the Ru + I system (two neutral atoms in free space) (lowest electronic state found, spin-unrestricted) was studied in scalar-relativistic PBE0 (remark: unlike r2SCAN's), where its number of excess majority-spin electrons at a distance of 0.45 Å equals 1.
Within scalar-relativistic ωB97M-V, the Sc + Xe system (two neutral atoms in free space) (lowest electronic state found, spin-unrestricted) (remark: unlike r2SCAN's) is found to have a number of excess majority-spin electrons at a distance of 1 Å of 1 and a number of excess majority-spin electrons at a distance of 1.2 Å of 3.
Within scalar-relativistic r²SCAN, the Fe + Xe system (two neutral atoms in free space) (lowest electronic state found, spin-unrestricted) is found to have a number of excess majority-spin electrons at a distance of 2.2 Å of 4, a number of excess majority-spin electrons at a distance of 2.4 Å of 4, a number of excess majority-spin electrons at a distance of 2.6 Å of 4, a number of excess majority-spin electrons at a distance of 2.8 Å of 4, a number of excess majority-spin electrons at a distance of 3 Å of 4 and a number of excess majority-spin electrons at a distance of 3.25 Å of 4.
Within scalar-relativistic Hartree-Fock, the Ca + W system (two neutral atoms in free space) (lowest electronic state found, spin-unrestricted) (remark: unlike r2SCAN's) is found to have a number of excess majority-spin electrons at a distance of 2.4 Å of 4 and a number of excess majority-spin electrons at a distance of 2.6 Å of 4.
Within scalar-relativistic r²SCAN, the Al + Ca system (two neutral atoms in free space) (lowest electronic state found, spin-unrestricted) is found to have a number of excess majority-spin electrons at a distance of 1 Å of 3, a number of excess majority-spin electrons at a distance of 1.1 Å of 3, a number of excess majority-spin electrons at a distance of 1.2 Å of 1, a number of excess majority-spin electrons at a distance of 1.3 Å of 1, a number of excess majority-spin electrons at a distance of 1.4 Å of 1 and a number of excess majority-spin electrons at a distance of 1.5 Å of 1.
the Ga + Ru system (two neutral atoms in free space) (lowest electronic state found, spin-unrestricted) was studied in scalar-relativistic r²SCAN, where its number of excess majority-spin electrons at a distance of 1.3 Å equals 1, its number of excess majority-spin electrons at a distance of 1.4 Å equals 1, its number of excess majority-spin electrons at a distance of 1.5 Å equals 1, its number of excess majority-spin electrons at a distance of 1.6 Å equals 1 and its number of excess majority-spin electrons at a distance of 2.2 Å equals 3.
Within scalar-relativistic Hartree-Fock, an isolated Cu⁰–Cu⁰ atom pair (lowest electronic state found, spin-unrestricted) (remark: unlike r2SCAN's) is found to have a number of excess majority-spin electrons at a distance of 1.1 Å of 2 and a number of excess majority-spin electrons at a distance of 1.3 Å of 2.
an isolated pair of neutral Zr and Mo atoms (lowest electronic state found, spin-unrestricted) was studied in scalar-relativistic r²SCAN, where its number of excess majority-spin electrons at a distance of 1 Å equals 0.00, its number of excess majority-spin electrons at a distance of 1.1 Å equals 0.00, its number of excess majority-spin electrons at a distance of 1.2 Å equals 0.00, its number of excess majority-spin electrons at a distance of 1.3 Å equals 0.00, its number of excess majority-spin electrons at a distance of 1.4 Å equals 0.00 and its number of excess majority-spin electrons at a distance of 1.5 Å equals 0.00.
Within scalar-relativistic r²SCAN, an isolated pair of neutral He and Mn atoms (lowest electronic state found, spin-unrestricted) (remark: spin-contaminated, so the true ground state's may differ) is found to have a number of excess majority-spin electrons at a distance of 0.35 Å of 1, a number of excess majority-spin electrons at a distance of 0.4 Å of 1, a number of excess majority-spin electrons at a distance of 0.45 Å of 1, a number of excess majority-spin electrons at a distance of 0.5 Å of 1, a number of excess majority-spin electrons at a distance of 0.6 Å of 1 and a number of excess majority-spin electrons at a distance of 0.7 Å of 1.
Within scalar-relativistic r²SCAN, an isolated pair of neutral O and P atoms (lowest electronic state found, spin-unrestricted) is found to have a number of excess majority-spin electrons at a distance of 0.35 Å of 1, a number of excess majority-spin electrons at a distance of 0.4 Å of 1, a number of excess majority-spin electrons at a distance of 0.45 Å of 1, a number of excess majority-spin electrons at a distance of 0.5 Å of 1, a number of excess majority-spin electrons at a distance of 0.6 Å of 1 and a number of excess majority-spin electrons at a distance of 0.7 Å of 3.
Within scalar-relativistic PBE0, the As + Sb system (two neutral atoms in free space) (lowest electronic state found, spin-unrestricted) (remark: unlike r2SCAN's) is found to have a number of excess majority-spin electrons at a distance of 0.5 Å of 2.
Within scalar-relativistic Hartree-Fock, the Be + Ni system (two neutral atoms in free space) (lowest electronic state found, spin-unrestricted) (remark: unlike r2SCAN's) is found to have a number of excess majority-spin electrons at a distance of 0.7 Å of 2, a number of excess majority-spin electrons at a distance of 1.2 Å of 2, a number of excess majority-spin electrons at a distance of 1.3 Å of 2, a number of excess majority-spin electrons at a distance of 1.4 Å of 2, a number of excess majority-spin electrons at a distance of 1.5 Å of 2 and a number of excess majority-spin electrons at a distance of 1.6 Å of 2.